Task: estimate the HSE result for the point defect Ag_i in c-In2O3.
Answer: closest silver–oxygen distance, charge state +3 2.20 angstrom, closest silver–oxygen distance, charge state +2 2.21 angstrom and closest silver–oxygen distance, charge state +1 2.38 angstrom

Task: estimate the HSE result for the point defect Ag_i in O2 Zr1 (P42/nmc).
Answer: closest silver–oxygen distance, charge state +4 2.07 angstrom, closest silver–oxygen distance, charge state +3 1.96 angstrom, closest silver–oxygen distance, charge state +1 2.26 angstrom and closest silver–oxygen distance, charge state -1 2.28 angstrom

Task: estimate the r²SCAN result for Ag on Ga's site in α-Ga2O3 (R-3c).
Answer: closest silver–oxygen distance, charge state -1 2.08 angstrom, off-center displacement of Ag (charge state -1) 0.12 angstrom, closest silver–oxygen distance, charge state -2 2.13 angstrom and off-center displacement of Ag (charge state -2) 0.51 angstrom

Q: What does HSE give for the point defect Ag_i in o-HfO2 (Pca21) (remark: the guest may have taken a host atom's site; this charge state isn't settled)?
A: The closest silver–oxygen distance, charge state -2 is 2.33 angstrom.